compound & symmetry & case & method & remark & diffusion barrier with -2% equibiaxial strain applied in the (001) plane (most favourable orientation) [eV] \\
\hline
3C-SiC & F-43m & Sb migration by the vacancy mechanism, path: the lowest for long-range travel, on Si's site, paired with a vacancy of Si, charge 0 & r2SCAN & a rival form or path lies close; it may have changed its form; not checked against measurements & 4.724 \\